DFT results

TASK run on extra O atom at an interstitial site near the amorphous SiO2/amorphous InGaZnO4 interface, depth 6.2 Å in a-InGaZnO4 from interface 2, coordination: 1 In + 1 O + 1 Zn (q = +2), 2 Ga + 1 In + 1 Zn (q = -2) (remark: one site in one model; shallow levels aren't counted; includes a wider rearrangement of the stack; the defect moves or rebonds away from this site; its depth differs with its charge) finished: q(E_F = E_VBM), a-InGaZnO4 = 2 e, q at E_F = E_CBM of amorphous InGaZnO4 = -2 e
HSE06 hybrid DFT run on O-deficient site (V_O) with added N close to the a-Al2O3/a-InGaZnO4 interface, 0.2 Å from interface 1 on the amorphous InGaZnO4 side (remark: one site in one model; shallow levels aren't counted; includes a wider rearrangement of the stack) finished: q(E_F = E_VBM), a-InGaZnO4 = 4 e, q at E_F = E_CBM of amorphous InGaZnO4 = -1 e